When Ac2OsSiAs in P4/nmm is calculated with DFT (r2SCAN), the volume is 27.5 A^3/atom.

We ran DFT (r2SCAN) on monazite-type BiPO4 and found that its calculated minimum direct band gap is 4.53 eV.

When YTeCl in Pmmn is calculated with hybrid DFT (HSE06), the E_g (HSE06) is 1.78 eV.

When ScLiC in No. 129 is calculated with DFT (r2SCAN), the calculated band gap is 0.00 eV.

When MgCa2Ge2 in No. 127 is calculated with DFT (r2SCAN), the net magnetization is 0.09 μ_B/atom.

When LaOI in No. 129 is calculated with HSE06+D3, the ΔH_f is -3.02 eV/atom.

When sulfur-site phosphorus (P_S) in AlLi3S3 in No. 15 is calculated with r2SCAN+rVV10, against HSE06's band edges, the donor ionisation energy (E_C − E_D) is 4.42 eV, the acceptor transition level of the dopant relative to the valence-band maximum is 1.73 eV and the depth ΔE of the deepest defect level from the closer of E_c and E_v is 1.73 eV.

We ran r2SCAN+rVV10 on Cd5O2(OH)6 in R-3m and found that its ΔH_f is -1.12 eV/atom.

We ran r2SCAN+rVV10 on AlInS3 in No. 36 and found that its net magnetization is 0.00 μ_B/atom.

When a H–Ge1Si2–H slab stretched by 1% and carrying 16.5×10¹² holes per square centimeter is calculated with VASP (PBE, rigid bands), the Stark shift of the band gap is 88 meV.

When ThPd3Te4(310) surface in No. 223 is calculated with r2SCAN+rVV10, the surface energy γ is 0.60 J/m^2.

We ran DFT (r2SCAN) on the (0001) surface of MgAl2O4 in R-3m and found that its surface energy γ is 0.11 J/m^2. In the lab, MgAl2O4 (spinel, Fd-3m) shows a mean surface energy of 1.8 J/m² (surface enthalpy, derived indirectly, oxide melt solution calorimetry).

We ran DFT (r2SCAN) on ZnCa2Ge2O7 in No. 113 and found that its ΔH_f is -2.36 eV/atom.

We ran our DFT code (PBE) on Ir on 3-plane ZnS on Si(110) and found that its electron barrier height is 0.684 eV, its log10 of the midgap density of states is 12.54 per eV and cm² and its work of separation W_sep is 1.02 J/m^2.

We ran VASP (mBJ) on a 20-µm-thick zinc-blende AlN drift layer with a doping concentration of 2×10¹⁵ cm⁻³ (remark: an upper limit) and found that its log10(J_tunnel) at V_BR is -20 A/cm².

We ran r2SCAN+rVV10 on ScNaTe2 in No. 166 and found that its net magnetization is 0.00 μ_B/atom.

We ran r2SCAN+rVV10 on TiLa2TeS4 in No. 62 and found that its volume is 24.4 A^3/atom.

We ran PBE barriers and bonds in kinetic Monte Carlo on Au on Pd(100) at +2% strain, at 365 K and 0.2 ML/s and found that its log10(island count per cm2) is 12.67 and its seed-layer fraction not covered at 1 monolayers is 2.53 %.

We ran DFT (PBEsol) on Al5CuNd3 in No. 10 (compare: mixture) (remark: 4f levels left out) and found that its GGA-PBEsol atomic volume is 21.85 A^3/atom and its PBEsol formation energy is -0.425 eV/atom.

We ran r2SCAN+rVV10 on PaNaO3(0001) surface in No. 148 and found that its valence band maximum below the vacuum level is 5.66 eV.

When S on Cl's site in K6SbCl3 in Pmn21 is calculated with r2SCAN+rVV10, against HSE06's band edges, the donor ionisation energy (E_C − E_D) is 1.17 eV, the E_A − E_V is 0.68 eV and the depth ΔE of the deepest defect level from the closer of E_c and E_v is 0.49 eV.

When Au3Hf in No. 194 is calculated with DFT (r2SCAN), the net magnetization is 0.00 μ_B/atom.

When the (110) surface of BaPbP in P4/nmm is calculated with DFT (r2SCAN), the work function is 3.38 eV.

When NiSbTe in No. 198 is calculated with DFT (r2SCAN), the calculated density is 8.02 g cm⁻³, the formation energy ΔE_cp relative to the most competing phases is 38 meV atom⁻¹, the cohesive energy is 3.35 eV/atom and the Fermi-level density of states is 0.47 per eV per atom.